Simulation summary

Calculations on the acid–base equilibrium [WO(OH)(H₂O)₄]²⁺ ⇌ H⁺ + [WO(OH)₂(H₂O)₃]⁺ in aqueous medium with ωB97M-V/SMD//B3LYP-D4 with no outer waters and a literature proton hydration energy (remark: this method missed its lab check; the method's mean absolute error on like measurements is 4.1 log units) yield a pKa value at 25 °C of -8.2 and a standard free energy of reaction (ΔG°_r, 25 °C) of -46.7 kJ/mol.

With PBE0-D3(BJ)/SMD//B3LYP-D4 with no outer waters and a literature proton hydration energy, we obtain for the deprotonation of [PtCl₂(H₂O)₂] to [PtCl₂(OH)(H₂O)]⁻ and H⁺ in aqueous solution (remark: the same calculation in ωB97M-V/SMD missed its lab check; the method's mean absolute error on like measurements is 4.1 log units) a pKa value at 25 °C of 5.7.

With ωB97M-V/SMD//B3LYP-D4 with 12 explicit outer waters, we obtain for the dissociation C₂HF₃O₂ ⇌ C₂F₃O₂⁻ + H⁺ in water (ligand, in any protonation state: trifluoroacetate) (remark: the method's mean absolute error on like measurements is 1.1 log units; a species often fell apart among outer waters) a pKa value at 25 °C of -0.3 and a standard free energy of reaction (ΔG°_r, 25 °C) of -1.7 kJ/mol.

With ωB97M-V/SMD//B3LYP-D4 with 12 explicit outer waters, we obtain for the acid–base equilibrium [Ru(NO₃)(H₂O)₅]²⁺ ⇌ H⁺ + [Ru(NO₃)(OH)(H₂O)₄]⁺ in aqueous medium (ligand, in any protonation state: nitrate) (remark: this method missed its lab check; the method's mean absolute error on like measurements is 1.6 log units) a pKa value at 25 °C of 2.5 and a standard free energy of reaction (ΔG°_r, 25 °C) of 14.5 kJ/mol.

With ωB97M-V/SMD//B3LYP-D4 with 12 explicit outer waters, we obtain for the acid dissociation [ZrF₃(OH)(H₂O)₄] ⇌ [ZrF₃(OH)₂(H₂O)]⁻ + H⁺ + 2 H₂O in water (remark: this method missed its lab check; the method's mean absolute error on like measurements is 1.6 log units) a pKa value at 25 °C of 5.0 and a standard free energy of reaction (ΔG°_r, 25 °C) of 28.3 kJ/mol.

With ωB97M-V/SMD//B3LYP-D4 with no outer waters and a literature proton hydration energy, we obtain for the reaction [AgCl(H₂O)₂](aq) ⇌ [AgCl(OH)]⁻(aq) + H₂O + H⁺(aq) (remark: this method missed its lab check; the method's mean absolute error on like measurements is 4.1 log units) a pKa value at 25 °C of 10.5 and a standard free energy of reaction (ΔG°_r, 25 °C) of 60.1 kJ/mol.

Calculations on the ionization equilibrium [PtCl(H₂O)₃]⁺ ⇌ H⁺ + [PtCl(OH)(H₂O)₂] in aqueous media with ωB97M-V/SMD//B3LYP-D4 with 12 explicit outer waters plus a DLPNO-CCSD(T) correction found without them (remark: the same calculation in ωB97M-V/SMD missed its lab check; the method's mean absolute error on like measurements is 1.9 log units) yield a pKa value at 25 °C of 5.7.

Calculations on the acid–base equilibrium [In(C₅H₇O₂)(H₂O)₄]²⁺ ⇌ H⁺ + [In(C₅H₇O₂)(OH)(H₂O)₃]⁺ in aqueous medium (ligand, in any protonation state: acetylacetonate) with ωB97M-V/SMD//B3LYP-D4 with 12 explicit outer waters (remark: this method missed its lab check; the method's mean absolute error on like measurements is 1.6 log units) yield a pKa value at 25 °C of 4.7 and a standard free energy of reaction (ΔG°_r, 25 °C) of 26.9 kJ/mol.

Calculations on the aqueous equilibrium HF ⇌ F⁻ + H⁺ with DLPNO-CCSD(T)/CBS//B3LYP-D4 plus ωB97M-V/SMD solvation with no outer waters and a literature proton hydration energy (remark: the same calculation in ωB97M-V/SMD missed its lab check; the method's mean absolute error on like measurements is 3.2 log units) yield a pKa value at 25 °C of 15.0.

With ωB97M-V/SMD//B3LYP-D4 with no outer waters and a literature proton hydration energy, we obtain for the aqueous equilibrium [Ti(H3SiO4)(OH)(H2O)4]²⁺ ⇌ [Ti(H3SiO4)(OH)2(H2O)3]⁺ + H⁺ (ligand, in any protonation state: silicate) (remark: this method missed its lab check; the method's mean absolute error on like measurements is 4.1 log units) a pKa value at 25 °C of -7.8 and a standard free energy of reaction (ΔG°_r, 25 °C) of -44.5 kJ/mol.

With DLPNO-CCSD(T)/CBS//B3LYP-D4 plus ωB97M-V/SMD solvation with no outer waters and a literature proton hydration energy, we obtain for the deprotonation of [Sb(C₆H₄O₂)(OH)(H₂O)] to [Sb(C₆H₄O₂)(OH)₂]⁻ and H⁺ in aqueous solution (ligand, in any protonation state: catecholate) (remark: the same calculation in ωB97M-V/SMD missed its lab check; the method's mean absolute error on like measurements is 4.4 log units) a pKa value at 25 °C of 9.0.

With ωB97M-V/SMD//B3LYP-D4 with 12 explicit outer waters, we obtain for the dissociation C₇H₆N₂ ⇌ C₇H₅N₂⁻ + H⁺ in water (ligand, in any protonation state: benzimidazole) (remark: the method's mean absolute error on like measurements is 1.1 log units) a pKa value at 25 °C of 13.0 and a standard free energy of reaction (ΔG°_r, 25 °C) of 73.9 kJ/mol.